At the DFT-HSE06 level, AlIn3Sb2As2 (C2) (2 GPa) (remark: without LO-TO splitting) shows a highest zone-center phonon of 352 cm-1.